Calculated properties

crystal & symmetry & system & theory & volume per atom [Å3/atom] \\
\hline
NbMoS$_3$Se & P3m1 & under an applied pressure of 1.5 GPa & PBE+D3(BJ) & 18.1 \\